Compound & Symmetry & Case & Theory & Result \\
\hline
3C-carborundum & #216 & hydrogen in an interstitial position next to a missing carbon atom, 3C polytype, charge 0, spin 1/2, about C2v symmetry, nucleus: C with 4 Si at 1.88 to 1.89 Å, 4.7 Å from the atom with the most spin, mean of 2 alike & HSE06 hybrid DFT & isotropic ¹³C hyperfine coupling constant 7.94 MHz; b(¹³C) (where A∥ = a + 2b) 1.23 MHz; site spin magnetisation (Voronoi-cell integration) 0.012 electrons; s-orbital spin population in the atom's PAW sphere 0.001 electrons; PAW-sphere p spin population of the atom 0.006 electrons \\
cubic diamond (carbon) & - & substitutional fluorine atom, charge -2, spin 1/2, about Cs symmetry, nucleus: C with 4 C at 1.53 to 1.55 Å, 3.7 Å from the atom with the most spin & PBEsol on HSE06 geometries & isotropic ¹³C hyperfine coupling constant 14.8 MHz; b(¹³C) (where A∥ = a + 2b) 0.78 MHz; site spin magnetisation (Voronoi-cell integration) 0.007 electrons \\